First-principles data

The recoil ejection of Cl from the surface of reconstructed OH-terminated amorphous SiO2 after substitution of OH by Cl at an areal density of 0.7 nm⁻² (1.45 nm² slab at 0 K, Cl launched at 6.207 eV along the outward normal from 0.81 Å below the top atom, 1 bond to substrate Si, single run) was studied in r2SCAN molecular dynamics (remark: a learned potential made the glass), where its perpendicular kinetic energy E_⊥ of Cl at 10.3 fs equals 4.98 eV, its perpendicular kinetic energy E_⊥ of Cl at 19.3 fs equals 3.60 eV, its perpendicular kinetic energy E_⊥ of Cl at 32.8 fs equals 2.09 eV, its perpendicular kinetic energy E_⊥ of Cl at 49.3 fs equals 1.13 eV, its perpendicular kinetic energy E_⊥ of Cl at 73.3 fs equals 0.62 eV and its perpendicular kinetic energy E_⊥ of Cl at 104.8 fs equals 0.38 eV.